V$_{4}$RhAu$_{3}$ (space group I4/mmm), on the lattice of Ta4RhAu3
functional: HSE12
calculated band gap: 0.0 eV

HfTiN$_{2}$S (space group I4mm)
functional: LC-ωPBE+SOC
calculated band gap: 6.5 eV

Hf$_{5}$Au (space group Cmmm)
functional: PBEsol
calculated band gap: 0.0 eV

lithium zinc arsenide (space group Cmc2$_{1}$)
functional: DD-r2SCANH
calculated band gap: 1.4 eV
observed: LiZnAs (F-43m): band gap 1.5 eV (direct)

AgCuBi (space group I4mm), on the lattice of AgCuIn
functional: HSEsol
calculated band gap: 0.0 eV

MnIn (space group P6/mmm), +1% uniaxial strain along [11-20]
functional: MS1
calculated band gap: 0.0 eV

Hf$_{3}$CO$_{2}$ (space group I4/mmm)
functional: rSCAN
calculated band gap: 0.0 eV

In$_{3}$Al$_{4}$P$_{7}$ (space group R3m), +2.4% uniaxial strain along [1-100]
functional: PBEsol
calculated band gap: 1.1 eV

HgZn$_{2}$Se$_{3}$ (space group Imm2)
functional: r2SCAN
calculated band gap: 0.8 eV

Cd4SSeTe2 (space group No. 121)
functional: HSE06
calculated band gap: 1.3 eV

BaRhSi$_{3}$ (space group I4mm)
functional: HSE06
calculated band gap: 0.0 eV

PtRh (space group R$\bar{3}$m)
functional: PBEsol
calculated band gap: 0.0 eV